First-principles data

w-aluminium nitride, N monovacancy complexed with Al-site Be, charge +1, spin 1/2, about Cs symmetry, nucleus: Al with 4 N at 1.88 to 1.91 Å, 3.0 Å from the atom with the most spin, mean of 2 alike by r2SCAN on HSE06 geometries (remark: the sign means little, as η is near 1) => aluminum-27 nuclear quadrupole coupling eQV_zz/h -2.65 MHz
corundum (aluminum(III) oxide), Al-site Co, charge -2, spin 1, about C3 symmetry, nucleus: Al with 6 O at 1.90 to 1.93 Å, 2.6 Å from the atom with the most spin by r2SCAN on HSE06 geometries => aluminum-27 nuclear quadrupole coupling eQV_zz/h 0.98 MHz, site spin magnetisation (Voronoi-cell integration) -0.003 electrons
tetragonal SrTiO3 (I4/mcm), Al on Ti's site next to a vacancy of O, charge +2, spin 1/2, on the O site with 4 Sr and 2 Ti at a mean 2.49 Å, about C1 symmetry, nucleus: Al with 5 O at 1.78 to 1.85 Å, part of the defect, 1.84 Å from the atom with the most spin by hybrid DFT (HSE06) (remark: some of the distortion may be the host's own) => aluminum-27 nuclear quadrupole coupling eQV_zz/h 5.46 MHz, quadrupole asymmetry parameter 0.38, site spin magnetisation (Voronoi-cell integration) -0.014 electrons, PAW-sphere s spin population of the atom -0.004 electrons, p-orbital spin population in the atom's PAW sphere -0.006 electrons, atomic d spin population ρ_d (PAW sphere) -0.003 electrons
monoclinic zirconium(IV) oxide (P2_1/c, #14), O-site C complexed with Zr-site Al, charge 0, spin 1/2, on the O site with 3 Zr at a mean 2.09 Å, about C1 symmetry, nucleus: Al with 3 O at 1.78 to 1.89 Å and 1 C at 1.95 Å, part of the defect, 1.95 Å from the atom with the most spin by hybrid DFT (HSE06) (remark: this charge is never the stable one) => aluminum-27 nuclear quadrupole coupling eQV_zz/h -14.6 MHz, quadrupole asymmetry parameter 0.47, site spin magnetisation (Voronoi-cell integration) 0.006 electrons, PAW-sphere s spin population of the atom -0.004 electrons, p-orbital spin population in the atom's PAW sphere -0.001 electrons, atomic d spin population ρ_d (PAW sphere) 0.003 electrons
rutile germanium(IV) oxide, O-site N complexed with Ge-site Al, charge +1, spin 1/2, about C1 symmetry, nucleus: Al with 5 O at 1.76 to 1.97 Å and 1 N at 1.89 Å, part of the defect, 1.89 Å from the atom with the most spin by DD-PBE0 on HSE06 geometries (remark: this charge is never the stable one) => aluminum-27 nuclear quadrupole coupling eQV_zz/h 6.39 MHz, site spin magnetisation (Voronoi-cell integration) 0.000 electrons